Simulation summary

With r2SCAN+rVV10, we obtain for the (2-1-13) surface of ordered Ga0.5Al1.5O3 (R3) a surface energy σ of 2.22 J/m².
Calculations on MnMg2N2 (Ibam) with r2SCAN+rVV10 yield a maximum atomic magnetic moment μ_max of 3.68 μB, a magnetization of 0.00 T and a ferromagnetic stabilization energy relative to the lowest competing magnetic order of -450 meV per magnetic atom.
With r²SCAN, we obtain for Co4WZr (F-43m) a density of 10.75 g/cc, an energy above the convex hull of competing phases of 162 meV/atom, an E_coh of 5.42 eV atom⁻¹ and a density of states at the Fermi level of 0.60 per eV per atom.
Calculations on TmAgSe2 (P-421m) with r²SCAN (remark: 4f moments left out) yield a net spin moment of 0.00 Bohr magnetons per atom.
With r²SCAN, we obtain for In7NiCu8Te16 (P-4) a density of 6.00 g/cc, an energy above the convex hull of competing phases of 17 meV/atom, an E_coh of 3.10 eV atom⁻¹ and a density of states at the Fermi level of 0.18 per eV per atom.
With r²SCAN, we obtain for VAgF6 (P2_1/c) a net spin moment of 0.00 Bohr magnetons per atom.
Calculations on SnMg3Li2P4 (P-42m) with r²SCAN yield a net spin moment of 0.00 Bohr magnetons per atom.
With r²SCAN, we obtain for AlKO2 (Pna2_1) a self-trapping energy for holes of 0.64 eV and a self-trapped hole (STH) level above Ev of 1.85 eV.